Simulation summary

With DFT-PBEsol, we obtain for V_{O}⁰ (site 2 of 8) in ordered Cd2Sn2.5Ge0.5O8 [P-1, #2] (52-atom cell, μi = μi(pure element)) (remark: doubtful: the cell isn't fully relaxed) a formation energy of 3.35 eV.

With optB88-vdW, we obtain for a neutral Pd-on-Bi antisite in Ti2Pd2GaBi [I-42d] (24-atom cell, from the pure elements) (remark: doubtful: it includes the strain energy of another functional's geometry) a formation energy of 1.12 eV.

Calculations on C_{i}⁰ in Sc2MgGe2 [P4/mbm, #127] (30-atom cell, μi = μi(pure element)) with DFT-PBEsol yield a formation energy of 0.31 eV.

Calculations on V_{Pd}⁰ in PdRhYCa [F-43m, #216] (32-atom cell, μi = μi(pure element)) with PET-OMat-S (machine-learned potential) yield a formation energy of 1.35 eV.

With r2SCAN+SOC, we obtain for a neutral Ge-on-Sn antisite (site 1 of 2) in SnGe3 [R3m] (32-atom cell, Ge-rich) (remark: doubtful: it includes the strain energy of another functional's geometry) a formation energy of 0.14 eV.

Calculations on V_{Zn}⁰ (site 4 of 5) in Zn5MgS3Te3 [P3m1, #156] (36-atom cell, μi = μi(pure element)) with r2SCAN+D4 yield a formation energy of 2.28 eV.

With DFT-PBEsol, we obtain for a neutral Pt vacancy in Nb6PtGe [Pm-3] (32-atom cell, from the pure elements) a formation energy of 4.63 eV.

Calculations on V_{Zn}⁰ (site 3 of 6) in Zn6S3SeTe2 [Cm, #8] (24-atom cell, μi = μi(pure element)) with DFT-PBEsol (remark: doubtful: it relaxed to a cell whose proportions differ from the given one's by over 8%) yield a formation energy of 2.72 eV.

With DFT-r2SCAN, we obtain for a neutral Y vacancy in Y3Au2Ag3 [P31m] (24-atom cell, from the pure elements) a formation energy of 2.84 eV.

Calculations on a neutral Sn vacancy (next to 5 Ni and 1 Sn) in Ni7Sn8 [P2/m] (30-atom cell, Ni-rich) with SOGGA (remark: doubtful: it includes the strain energy of another functional's geometry) yield a formation energy of 1.90 eV.

Calculations on v_{Se}⁰ (next to 2 V) in VCsSe3 [C2221, #20] (40-atom cell, μi = μi(pure element)) with DFT (LDA) (remark: doubtful: it includes the strain energy of another functional's geometry) yield a formation energy of 0.43 eV.

Calculations on a neutral H interstitial in CdO [P63mc] (32-atom cell, O-rich) with DFT-r2SCAN yield a formation energy of -0.16 eV.